When near-interface Zn_In plus H in an a-HfO$_{2}$/a-In$_{2}$O$_{3}$ stack (d$_{int}$ = 3.1 Å (in a-In$_{2}$O$_{3}$, from interface #1)) is calculated with r²SCAN (remark: one site in one model; includes a wider rearrangement of the stack; its depth differs with its charge; not checked against measurements), the binding energy of H relative to interstitial H at 4.9 Å into the amorphous In$_{2}$O$_{3}$, positive for bound, E$_{F}$ at the a-In$_{2}$O$_{3}$ midgap is 0.34 eV.